With r2SCAN, we obtain for CuBiS [P1] a formation enthalpy of -0.18 eV per atom.
With MACE-MPA-0 (machine-learned potential), we obtain for BiSnPS6 [R3] a formation enthalpy of -0.12 eV per atom.
With HSE06, we obtain for Zr4HfAlN6 [C2/m] (-1% biaxial strain in the (001) plane) a theoretical bandgap of 0.00 eV.
Calculations on C16H11ITe [P1] with r2SCAN+D4 yield a cell volume per atom of 12.1 A^3/atom.
Calculations on V2FeS6 [C2/m] (+1% uniaxial deformation along [010]) with r2SCAN+D3(BJ) yield a theoretical bandgap of 0.00 eV.
Calculations on Bi2Ge2Se7 [C2/m] with PBEsol yield a formation enthalpy of -0.07 eV per atom.
Calculations on magnesium dicarbide [P4_2/mnm] (+1.5% equibiaxial strain in (110)) with evGW@r2SCAN yield a theoretical lowest direct band-gap energy E_dir of 5.710 eV.
Calculations on Pt7Ni [Fm-3m] (-2% uniaxial strain along [111]) with HSE06 yield a magnetization M of 0.47 Bohr magnetons per atom.
Calculations on MnFeCo2Ni [Fmm2] (+1.2% biaxial strain in the (001) plane) with PBEsol yield a theoretical bandgap of 0.00 eV.
With LC-ωPBE, we obtain for CoRh3Bi4S4 [R3] a theoretical bandgap of 4.88 eV.
Calculations on Al5Pd3Ru3Ge [Cmm2] with AM05 (remark: doubtful: it includes the strain energy of another functional's geometry) yield a formation enthalpy of -0.75 eV per atom.
With HSE06, we obtain for GaNi8Ge2 [Immm] a formation enthalpy of -0.25 eV per atom.